Within r2SCAN, the (10-14) surface of Nb-Rh compound Nb7Rh6 in R-3m is found to have an E_vac − EF of 4.18 eV.

Within r2SCAN, InBi2O4F in P4/mmm is found to have a calculated bandgap of 1.90 eV.

Within r2SCAN, the (102) surface of ordered Ga0.75Al0.25As in I-42m is found to have an ionization potential (IP) of 5.29 eV.

Within HSE06, Mg2HgCdS4 (magnesium mercury cadmium sulfide) in I-42m is found to have a calculated lowest direct bandgap of 2.59 eV.